| Formula | Symmetry | System | Method | Density of states within about 0.4 eV of the Fermi level [states/eV per atom] |
|---|---|---|---|---|
| SnGe₇ | C2/m, No. 12 | neutral germanium self-interstitial, 32-atom cell | hybrid DFT (HSE06) | 0.081 |